| compound | system | functional | remark | result |
|---|---|---|---|---|
| hydroxylated monoclinic HfO₂(-111) surface (2.3 terminal OH/nm², 2.3 bridging OH/nm²) | C atom (bonded to 2 H and 2 F) of intact adsorbed CH2F2, adsorbate coverage of 0.76 per nm² | r2SCAN ΔSCF on r2SCAN+rVV10 geometries | not checked against measurements; less sure, as electrons probably drifted into a level that the hole pulls down | EB(C 1s) − EB(C 1s, C bonded to 2 H and 2 F in CH₂F₂ gas) -1.16 eV; final-state contribution to the C 1s core-level shift relative to C bonded to 2 H and 2 F in gas-phase CH₂F₂ -1.52 eV |
| α-cristobalite SiO₂ (101) with silanol number αOH = 4.9 nm⁻² (single silanols) | C atom (in C4H9O2Sb; bonded to 2 H, O and C) of the adsorbed product of the step O-Sb(OEt)2* + H → O-Sb(OEt)(OCHMe)* + H2 (earlier: Sb(OEt)3 binds at O-H and loses OEt as EtOH), adsorbate coverage of 0.61 per nm² | r2SCAN ΔSCF on r2SCAN+rVV10 geometries | not checked against measurements; the product may have lower forms; less sure, as electrons probably drifted into a level that the hole pulls down | core-level C 1s binding-energy shift (relative to C bonded to 2 H, O and C in gaseous Sb(OEt)3) 0.19 eV; final-state (screening) part of the C 1s shift (relative to C bonded to 2 H, O and C in gaseous Sb(OEt)3) -0.50 eV |